DFT results

crystal, symmetry, system, theory, remark, result
O-site vacancy in the amorphous phase of In2O3, -, -, r2SCAN, "a learned potential made the glass; not checked against measurements; the RPA puts such levels lower in energy; leaves out sites that trap nothing; some of its traps are shallow in r2SCAN, and may ionise in a larger cell", "standard deviation over sites of the transition level (+2/0) 0.31 eV; standard deviation over sites of the transition level (+2/0, after any downhill hop at each charge) 0.22 eV; standard deviation over sites of the transition level (+2/0, with both charges kept at one site) 0.30 eV"
clean (001) surface of silicon with 2×1 periodicity, -, "reaction Si2H6(g) → Si2H5* + H* (dissociative adsorption) at neighbouring atoms of two dimers in one row (bare Ge and bare Ge), 2.36 nm² cell", r²SCAN+rVV10, -, zero-point correction to the activation barrier (from the adsorbed state) -0.08 eV; zero-point correction to the transition-state energy (relative to the separated reactants) -0.06 eV; zero-point correction to the adsorption energy before reaction 0.02 eV
vanadium on Hf's site in free-standing monolayer 1T-HfS2, -, -, HSE06, a hybrid suits the metal reservoir poorly; not checked against measurements, formation energy when neutral (from bcc V and hcp Hf) 2.60 eV
bare α-Al2O3(0001), -, "C atom (bonded to 2 H, C and Al; C-C 1.54 Å, C-Al 1.99 Å) of intact adsorbed AlEt3, coverage 0.73 per nm²", HSE06 ΔSCF on r²SCAN+rVV10 geometries, "not checked against measurements; at best metastable, as a reacted form is lower", "core-level C 1s binding-energy shift (relative to C bonded to 2 H, C and Al in gaseous AlEt3) -0.73 eV"
amorphous Si3N4 surface with 4.3 NH2 nm⁻² and 4.3 NH nm⁻², -, "reaction Ru(PhEt)(Et-chd) → Ru(PhEt)* + Et-chd (Ru(PhEt)(Et-chd) = (1-ethyl-1,4-cyclohexadiene)(ethylbenzene)ruthenium), 1.16 nm² cell, gas at 10 Pa", transition-state theory on rev-vdW-DF2//r²SCAN+rVV10, "this method missed its lab check on sticking probabilities; a lower path may exist; an approximate top, which may be no true saddle; its edge-sharing tetrahedra may be unusually reactive; one patch of a glass that a learned potential made; the slab has a lower form", log10 of the reverse rate constant in s⁻¹ (250 °C) 11.3; log10 of the reaction probability per collision (250 °C) -18.6
antiparallel bilayer of H-MoTe2 in AbA BaB stacking, -, "sites lettered from the bottom, anions in capitals", rev-vdW-DF2 in Quantum ESPRESSO on VASP's geometries, not checked against measurements, electrostatic potential step (vacuum above minus below) -0.4 mV
gas-phase ligand-exchange reaction SnCl2 + Si2H6 → SnHCl + SiH3SiH2Cl, -, -, transition-state theory with Eckart tunneling on CCSD(T)//ωB97X-D3(BJ), "not checked against measurements; its basis overbinds saddles with such heavy atoms, so the barrier is probably too low", "log10 of the rate constant in cm³ molecule⁻¹ s⁻¹ (100 °C, high-pressure limit) -25.6; log10 of the rate constant in cm³ molecule⁻¹ s⁻¹ (200 °C, high-pressure limit) -23.2; log10 of the rate constant in cm³ molecule⁻¹ s⁻¹ (300 °C, high-pressure limit) -21.7; log10 of the rate constant in cm³ molecule⁻¹ s⁻¹ (400 °C, high-pressure limit) -20.5"
yttrium–silver neutral-atom pair in isolation, -, "lowest electronic state found, relative to the separate atoms", scalar-relativistic LDA, not checked against measurements, interaction energy (2.2 Å apart) -1.312 eV; interaction energy (2.4 Å apart) -2.110 eV
SiGe (F-43m) with Bi on 3.7% of the Ge sites (8.7×10²⁰ cm⁻³), -, "ordered alloy, periodic array of neutral dopants, at the undoped r2SCAN lattice, no spin-orbit coupling", TASK on r²SCAN geometries, the same calculation in HSE06 missed its lab check, Fermi level above the valence band edge 1.272 eV; optical effective mass of the electrons 0.365 m_e; unscreened plasma energy 1.81 eV
polar orthorhombic (Pca21) Hf0.75Zr0.25O2 with uncompensated vacancies on 3.12% of the O sites, -, "stress-free, one quasi-random Hf24Zr8O62 cell, single domain, axis 1 the long one and 3 along the polarization as counted from fluorite", HSE06, not checked against measurements, piezoelectric constant e33 -1.58 C/m²; piezoelectric constant e31 -1.72 C/m²; piezoelectric constant e32 -1.44 C/m²; piezoelectric constant e15 -0.27 C/m²; piezoelectric constant e24 0.56 C/m²
rock salt Ga0.75Sc0.25N with compensating vacancies on 2.08% of the cation sites and compensating vacancies on 2.08% of the N sites, -, "stress-free, one quasi-random Ga35Sc12N47 cell", HSE06 on r²SCAN+rVV10 geometries, the same calculation in r2SCAN+rVV10 missed its lab check, energy relative to the wurtzite phase 449.3 meV per formula unit
aqueous cleavage of the Si-Si bond of Si(OSiH3)(SiH3)(OH)-SiH3 (a cluster model of silicon with oxygen) by F⁻, -, "3 further explicit waters, etchant at 1 mol/L, associative path", B3LYP-D4/C-PCM, this method missed its lab check, Gibbs energy rise at 25 °C (between the two points that set ωB97M-V's barrier) 53.3 kJ/mol
monoclinic HfO2, P2_1/c, "F-for-O substitution (FO), threefold O site, charge +1, no free-carrier scattering, 1e20 defects/cm³, averaged over directions", HSE06 (partly with r²SCAN force constants) + T-matrix and Boltzmann transport, the same calculation in r2SCAN missed its lab check on dopants that give free carriers; the defect's scattering is probably a little low; the host's anharmonic force constants fit less well than usual, reduction of the lattice thermal conductivity at 300 K 4.0 %; added thermal resistivity at 300 K 3.2 m K/kW
amorphous indium gallium zinc oxide (In:Ga:Zn = 2:3:1 in atomic ratio) with interstitial hydrogen, -, "174-atom sample no. 1, Fermi level at the conduction band minimum, against ½H2", HISS, a learned potential made the glass; not checked against measurements; includes a lasting rearrangement of the glass, "formation energy at the most stable site (charge -1, as a hydroxyl beside two trapped electrons) 0.13 eV"
a-InGaZnO4 cooled at a rate of 3 × 10¹² K/s, -, "O atom (bonded to 2 In and 1 Zn; 3.19 Å from the defect) at interstitial H (charge -1; as H on metal; nearest metals Zn at 1.6 Å, In at 1.8 Å, In at 3.4 Å, In at 3.4 Å and Zn at 3.4 Å)", LAK on r²SCAN geometries, such values missed their lab check; a learned potential made the glass; usually not the lowest form at this charge; includes a lasting rearrangement of the glass, quadrupole coupling C_Q of ¹⁷O 4.71 MHz
gaseous SiF2(OtBu), -, name: (tert-butoxo)difluorosilicon, ωB97X-D3(BJ), -, zero-point energy 3.624 eV
AsGa, F-43m, "interstitial Cu atom at an intrinsic stacking fault (ISF) on (111), charge +1, relative to its lowest site in the bulk on the polar fault's lower-energy side", r²SCAN (VASP), not checked against measurements; uncertain by about 0.005 eV from the potential step across the fault, "site energy (0.1 Å from the fault's middle towards the anion face, beside 3 As and 3 Ga) -0.089 eV; site energy (1.7 Å from the fault's middle towards the cation face, beside 3 As and 3 Ga) -0.010 eV; site energy (3.1 Å from the fault's middle towards the cation face, beside 3 As and 3 Ga) -0.045 eV; site energy (3.5 Å from the fault's middle towards the anion face, beside 3 As and 3 Ga) -0.014 eV; site energy (4.5 Å from the fault's middle towards the anion face, beside 4 As) -0.015 eV; site energy (4.5 Å from the fault's middle towards the cation face, beside 4 Ga) 0.203 eV"
zirconium–niobium neutral-atom pair in isolation, -, "lowest electronic state found, relative to the separate atoms", scalar-relativistic CCSD(T), not checked against measurements, interaction energy (1.1 Å apart) 118.2 eV; interaction energy (1.2 Å apart) 72.62 eV; interaction energy (1.3 Å apart) 43.52 eV; interaction energy (1.4 Å apart) 25.00 eV; interaction energy (1.5 Å apart) 13.20 eV; interaction energy (1.6 Å apart) 5.820 eV
Hf grown pseudomorphically on clean TiN(111) with Ti termination, -, -, rev-vdW-DF2, the same calculation in r2SCAN+rVV10 missed its lab check on wetting; the slab's magnetism may be an artefact, "energy per atom to add monolayer 1 from the unstrained bulk metal (negative if it wets) -0.09 eV; energy per atom to add monolayer 2 from the unstrained bulk metal 0.13 eV; energy per atom to add monolayer 3 from the unstrained bulk metal 0.13 eV; change in surface energy from the first monolayer, against the bulk metal -0.18 J/m²; binding energy per atom of the first monolayer against free atoms (positive if bound) 6.57 eV"
4H-SiC, P63mc, "Cl on C's site next to a vacancy of C, 4H polytype, charge +2, spin 1/2, on the quasi-cubic site of C and the quasi-cubic site of C, about C1 symmetry, nucleus: Si with 3 C at 1.87 to 1.91 Å and 1 Si at 2.62 Å, 3.2 Å from the atom with the most spin", r²SCAN on HSE06 geometries, the isotropic part lacks core polarization, isotropic ²⁹Si hyperfine coupling a -213 MHz; axial ²⁹Si hyperfine coupling b (A∥ = a + 2b) -23.9 MHz
a-SiO2 surface with OH coverage of 4.1 nm⁻², -, "etch step (*O)3SiF + NH3(g) → (*O)2SiF(NH2) + *OH (NH3 breaking the Si-O back bond), at the Si that starts bonded to F at 1.58, O at 1.60, O at 1.61 and O at 1.63 Å, whose 1.61 Å bond breaks, 1.45 nm² cell", r²SCAN+rVV10, "not checked against measurements; one patch of a glass that a learned potential made; one site of one small amorphous model; the reference surface relaxed to a lower form; the surface is metastable, as it has a lower form", "adsorption energy before reaction (negative if bound) -0.70 eV; reaction energy (from the separated reactants to the product) -0.68 eV; reaction energy (from the separated reactants to the product, at the best site found) -0.74 eV"
gaseous GaH2Ph, -, name: dihydrido(phenyl)gallium, CCSD(T)//ωB97X-D3(BJ), not checked against measurements, vertical ionization energy 9.36 eV; adiabatic ionization energy 9.01 eV; vertical electron affinity 0.27 eV; adiabatic electron affinity 0.42 eV; anion vertical detachment energy 0.96 eV
gas-phase reaction Si2H6 → SiH2 + SiH4, -, -, ωB97M-V//PBE0-D3(BJ), -, reaction enthalpy at 298 K 217.2 kJ/mol; Gibbs energy of reaction at 298 K and 1 bar 176 kJ/mol; Gibbs energy of reaction at 500 K and 1 bar 148 kJ/mol; Gibbs energy of reaction at 700 K and 1 bar 121 kJ/mol
(110) surface of niobium carrying 0.8 F per nm² on the terrace, -, "etch step *NbF4 + *F → NbF5(g) (the Nb is an adatom, and takes F from the terrace), 1.23 nm² cell", r²SCAN+rVV10, other bonds change too, zero-point correction to the activation barrier -0.02 eV; zero-point correction to the reaction energy (to the separated products) -0.01 eV